With ωB97M-V//ωB97X-D3(BJ), we obtain for gaseous Si(NH2)(NMe2)3 (name: aminotris(dimethylamino)silane) a cation energy change on optimisation from the neutral molecule's geometry of -0.66 eV.

With HSE06 + one-dimensional multiphonon theory, we obtain for Fe on the Ga site (Fe(Ga)) in indium gallium zinc oxide InGaZnO4 (space group No. 10) (cation-ordered structure, total magnetic moment 4 μB for q = +1 and 5 μB for q = 0) (remark: other routes probably dominate; such values missed their lab check badly, and real capture can be far faster) a σp (direct multiphonon, 300 K, q = 0) of 4e-17 cm², a σp (direct multiphonon, 150 K, q = 0) of 5.5e-17 cm², a σp (direct multiphonon, 450 K, q = 0) of 3.3e-17 cm², a direct multiphonon hole capture coefficient at room temperature for the defect in charge state 0 of 3.3e-10 cm³/s and an Ea of the hole-capture cross-section σp(T) around 300 K (initial charge state q = 0) of -0.01 eV.

With rev-vdW-DF2//r2SCAN+rVV10, we obtain for the reaction [C2H3O2]* + HfCp(NMe2)3 → NMe2* + [C2H3O2]Hf(C5H5)(NMe2)2 (HfCp(NMe2)3 = (cyclopentadienyl)tris(dimethylamido)hafnium) at a full inhibitor layer of acetic acid (bound by AcOH + OH* → C2H3O2* + H2O; 3.4 per nm²), less one molecule per cell, on amorphous SiO2 with 4.1×10¹⁴ OH/cm² (lateral cell area: 1.45 nm²) (remark: not checked against measurements; an unconfirmed saddle; one patch of a glass that a learned potential made; the slab has a lower form) an apparent activation energy relative to the separated reactants of 0.31 eV and an Ea from the adsorbed state of 1.11 eV.

Calculations on CH3CN* → CH3C* + N* on Ir(111) with harmonic transition-state theory on r2SCAN+rVV10//rev-vdW-DF2 (remark: the same calculation in rev-vdW-DF2 missed its lab check on barriers) yield a log10 of the forward rate coefficient in s⁻¹ at 200 °C of 4.1, a log10 of the forward rate coefficient in s⁻¹ at 300 °C of 5.7, a log10 of the forward rate coefficient in s⁻¹ at 400 °C of 6.9, a log10(k_rev/s⁻¹) at 300 °C, per site at unit coverages of -3.0 and a log10 of the reactive uptake coefficient per gas-surface collision at T = 300 °C of 0.0.

With PBEsol ΔSCF on r2SCAN+rVV10 geometries, we obtain for a C atom (bonded to 3 H and C) of intact adsorbed Si(nPr)Cl3 on bare Ru(0001) slab (areal coverage of 0.99 per square nanometer) (remark: not checked against measurements; at best metastable, as a reacted form is lower) a core-level C 1s binding-energy shift (relative to C bonded to 3 H and C in gaseous Si(nPr)Cl3, after adding the adsorbate-free surface's work function) of -1.24 eV.

Calculations on an O atom (bonded to 4 In and 1 Zn; 3.44 Å from the defect) at an O vacancy holding two H (charge +2; as one H on metal and a hydroxyl; the missing O was bonded to 4 In and 1 Zn; nearest metals Zn at 2.0 Å, In at 2.3 Å, In at 2.6 Å, In at 2.7 Å and In at 2.8 Å) in amorphous In-Zn-O with In:Zn = 5:1 with HSE06 on r2SCAN geometries (remark: such values missed their lab check; a learned potential made the glass) yield a ¹⁷O quadrupole coupling C_Q (eQV_zz/h) of -2.13 MHz.

Calculations on a free-standing (100) film of 4 cation layers cut from polar orthorhombic (Pca21) HfO2 (polar axis c, with 2 × (O replaced by 2 F) on each face per 25 Å² cell) with LDA on r2SCAN+rVV10 geometries (remark: not checked against measurements) yield a surface energy per unit area (mean of both faces, relative to the crystal and free HF and H2O at 0 K) of -1.15 J/m^2, an energy with respect to the bulk monoclinic (P21/c) phase and isolated HF and H2O molecules at 0 K of -403.1 meV per cation, a bulk energy of the parent phase with respect to monoclinic P21/c bulk of 48.6 meV per cation, a ΔE per O → 2 F exchange vs. the bare slab (HF in, H2O out, negative if favorable) of -2.386 eV and a magnitude of the vacuum-level step across the film of 0.00 eV.

With r2SCAN ΔSCF on r2SCAN+rVV10 geometries, we obtain for a surface O atom (bonded to 2 Al, and to W of the adsorbate; 0.3 Å above the adsorbate-free surface's top heavy atom) beside reacted WF6 (split into F4W (on Al and O) and 2 × F (on Al)) on bare, unpassivated (0001) surface of the α polymorph of Al2O3 (areal coverage of 0.73 per square nanometer) (remark: its lab check passed, but had no case like this; other products may be lower) an O 1s initial-state shift vs. the substrate line of 2.43 eV.

Calculations on an isolated pair of neutral B and Ti atoms (lowest electronic state found, head-on collision, by centre-of-mass energy) with scalar-relativistic r2SCAN (remark: not checked against measurements) yield a distance of closest approach r0 at E = 300 eV of 0.4956 Å, a distance of closest approach r0 at E = 1000 eV of 0.3065 Å and a distance of closest approach r0 at E = 3000 eV of 0.1824 Å.

Calculations on Co on Mg's site in MgAl2O4 spinel (space group Fd-3m) (in the growth that favours it most, with chemical potentials relative to the elements of 0 eV for Co and -3.64 eV for Mg) with r2SCAN with HSE06 band edges (remark: a lower state may be missing; an unsure finite-size correction; not checked against measurements) yield a charge-state +3 formation energy (EF at the VB maximum) of -2.65 eV.

With r2SCAN, we obtain for a-HfO2 sandwiched between two TaN(001) electrodes (IF1) (remark: one small model of the interface; the same calculation in HSE06 failed its lab check) an n-type Schottky barrier height (metal Fermi level to oxide CBM) of 0.92 eV.

Calculations on the surface reaction H2O(ads) + Cl(ads) → HCl(ads) + OH(ads) on γ-TiAl(110), Al-terminated with harmonic transition-state theory on r2SCAN+rVV10//rev-vdW-DF2 (remark: the same calculation in rev-vdW-DF2 missed its lab check on barriers; the slab's lower magnetic state isn't used) yield a log10(k_rev/s⁻¹) at 300 °C, per site at unit coverages of 10.0.

Calculations on an O atom (bonded to C, and to Si of the surface) of intact adsorbed CO2 on bare Si(100) slab with p(2×2) dimer buckling (areal coverage of 0.85 per square nanometer) with r2SCAN on r2SCAN+rVV10 geometries yield a ground-state Bader charge of O of -1.31 e, a final-state Bader charge of O, including the core-hole charge of -0.79 e and a change in adsorbate Bader electron population from the ground state to the core-hole state (overestimates electron transfer) of 0.40.

Calculations on single Cd atom on free-standing monolayer 1H-WSe2 with a single W vacancy with r2SCAN+rVV10 (remark: not checked against measurements; the atom falls into the opening, which then holds it; a hop in from further out wasn't calculated; leaving the opening costs more) yield a crossing barrier from the upper face to the lower face, with the landed adatom as initial state of 0.00 eV and a through-layer migration barrier for an atom landing on the lower face, relative to its landing site of 0.00 eV.

Calculations on the gas-phase ion-pair formation e⁻ + SiH2(NCMe) → SiH(NCMe)⁺ + H⁻ + e⁻ (NCMe: acetonitrile) with r2SCAN-D4//ωB97X-D3(BJ) (remark: not checked against measurements) yield a thermochemical threshold at 0 K of 8.79 eV.

With HSE06 (relaxed in HSE06), we obtain for H interstitial in amorphous Ga-Zn-O (Ga:Zn = 1:2) (remark: a learned potential made the glass; not checked against measurements; the RPA puts such levels lower in energy) a sample-to-sample spread (1σ) in the +1/-1 transition level, with each charge at its most stable site and only the hydride form at charge -1 of 0.22 eV and a standard deviation over samples of the +1/-1 occupancy level, each charge at its most stable site of 0.21 eV.